1. VTiO<sub>4</sub> (space group Pmma): r2SCAN+rVV10 density of states within about 0.4 eV of the Fermi level 0.228 states/eV per atom, spin polarisation near the Fermi level 99.57 %, largest spin moment on one atom 0.912 μB
2. (10-10) GaNi<sub>2</sub>Ca surface (space group P6<sub>3</sub>/mmc), 3.5 Å slab: MACE-MPA-0 (machine-learned potential) surface energy 1.35 J/m2
3. SnCdCu<sub>2</sub>S<sub>3</sub>Se (space group Cm): AM05 calculated widest gap near the Fermi level 0.318 eV, calculated gap between filled and empty levels 0.035 eV
4. Ti<sub>3</sub>ZrSb<sub>2</sub>P<sub>2</sub> (space group P3m1), neutral Zr-on-Sb antisite defect (next to 3 Ti and 3 Zr), 32-atom supercell, elemental reference states: r²SCAN defect formation energy 3.74 eV